First-principles data

near-interfacial N atom occupying one O site in a stack of SiO₂ on the polar planes of 4H-SiC, 0.9 Å into a-SiO₂ from interface 1, SiO₂/4H-SiC(0001) (Si face), 2 Si neighbors; hybrid DFT (HSE06) (remark: one site in one model; one charge is only metastable; its rebonding leaves an atom further out short of a bond; this method missed its lab check); (+1/0) charge transition level above the VBM of 4H-SiC -0.04 eV; +1/0 transition level below the CBM of 4H-SiC 3.17 eV; Et − Ev (+1/0), a-SiO₂ 2.18 eV; energy from the +1/0 transition level up to the amorphous SiO₂ CBM 5.29 eV